compound	space group	system	functional	result
Ag4CuAl5	P4/mmm	on the lattice of Ru4CuAl5	AM05	electronic density of states near the Fermi level (within about 0.2 eV) 0.295 states/eV per atom
InAgAuPd	#119	under biaxial strain of -3.6% in the (100) plane, other dimensions fixed	DFT-PBEsol	electronic density of states near the Fermi level (within about 0.2 eV) 0.361 states/eV per atom; ⟨vF⟩ 9.379 10⁵ m/s; E(ε) − E(0) 46.46 meV/atom; average in-plane stress (tensile positive) -13.75 GPa
Sr2MnO3	Immm	on the lattice of Sr2CuO3	DFT-r2SCAN	electronic density of states near the Fermi level (within about 0.2 eV) 0.101 states/eV per atom; spin polarization near the Fermi level 5.81 %; highest spin magnetic moment among all atomic sites 3.218 μB
RhNb	#123	-	WC	electronic density of states near the Fermi level (within about 0.2 eV) 0.825 states/eV per atom; ⟨vF⟩ 6.081 10⁵ m/s
VO2 (vanadium(IV) oxide)	#186	-	r2SCAN+D3(BJ)	electronic density of states near the Fermi level (within about 0.2 eV) 0.549 states/eV per atom; spin polarization near the Fermi level 100 %; highest spin magnetic moment among all atomic sites 0.904 μB
ZnRh3	#123	lattice fixed to that of Cu3Zn	DFT (LDA)	electronic density of states near the Fermi level (within about 0.2 eV) 0.938 states/eV per atom; ⟨vF⟩ 3.786 10⁵ m/s
MoP4 (molybdenum tetraphosphide)	#12	-	DFT-PBEsol	electronic density of states near the Fermi level (within about 0.2 eV) 0.335 states/eV per atom; directionally averaged bare plasma frequency 2.948 eV; directionally averaged resistivity–mean free path product 24.19 10⁻¹⁶ Ω m²
L12 Ir3Ti	-	under biaxial strain of +2% in the (001) plane, other dimensions fixed	DFT-PBEsol	electronic density of states near the Fermi level (within about 0.2 eV) 0.711 states/eV per atom; ⟨vF⟩ 4.660 10⁵ m/s; E(ε) − E(0) 23.69 meV/atom; average in-plane stress (tensile positive) 13.11 GPa
Rh2BaP2	#139	-	TPSS	electronic density of states near the Fermi level (within about 0.2 eV) 0.621 states/eV per atom
GaBaSi	#187	lattice fixed to that of BaCuSi	r2SCAN+D3(BJ)	electronic density of states near the Fermi level (within about 0.2 eV) 0.415 states/eV per atom; ⟨vF⟩ 5.001 10⁵ m/s; directionally averaged bare plasma frequency 3.574 eV; intraband plasma frequency ωp (E ∥ ab) 4.088 eV; ωp ∥ c 2.217 eV; directionally averaged resistivity–mean free path product 21.92 10⁻¹⁶ Ω m²
ordered In1.5Ga0.5Te3	#146	-	DFT (LDA)	electronic density of states near the Fermi level (within about 0.2 eV) 0.186 states/eV per atom
AgPd2As	#225	-	GAM	electronic density of states near the Fermi level (within about 0.2 eV) 0.441 states/eV per atom; ⟨vF⟩ 6.166 10⁵ m/s; G_VRH 27.87 GPa; Hill Young's modulus EH 76.63 GPa; elastic tensor component C11 121.8 GPa; elastic tensor component C12 92.21 GPa